Computed values

When a nitrogen-on-gallium antisite (N$_\text{Ga}$) in GaN (gallium(III) nitride) (charge +2, Cs symmetry, local vibrational mode: the 2nd highest of 7) is calculated with PBEsol at r2SCAN's lattice, the mode frequency (harmonic) is 919 cm^-1.
When an O atom (bonded to 2 In and 2 Zn; 3.53 Å from the defect) at interstitial H (charge +1; as a hydroxyl; nearest metals Zn at 2.3 Å, Zn at 2.4 Å, In at 2.4 Å, Zn at 2.4 Å and In at 2.8 Å) in non-crystalline In-Zn oxide of metal composition In:Zn = 1:2 is calculated with r2SCAN (remark: such values missed their lab check; a learned potential made the glass), the C_Q (e²qQ/h) of ¹⁷O is 3.10 MHz and the η (EFG) is 0.22.
When the etch step CH2F2(g) → CH2F (on 1 O) + F (on 1 Zr) (CH2F2 breaking its C-F bond) on bare monoclinic ZrO2(-111) (1.33 nm² cell) is calculated with RPBE//r2SCAN+rVV10 (remark: not checked against measurements), the pre-reaction adsorption energy (negative = favorable) is 0.05 eV and the product energy relative to the separated reactants is -1.28 eV.
We ran HSE06 ΔSCF on r2SCAN+rVV10 geometries on an O atom (in CHO2; bonded to C, and to Al of the surface; one of 2 alike) of reacted HCOOH (split into CHO2 (on Al) and H (on N)) on pristine AlN (10$\bar{1}$0) facet (at a coverage of 1.08/nm²) (remark: its lab check passed, but had no case like this; other products may be lower; less sure, as electrons probably drifted into a level that the hole pulls down) and found that its O 1s XPS binding energy referred to the vacuum level of the surface before adsorption and calibrated to a single measured peak is 538.09 eV.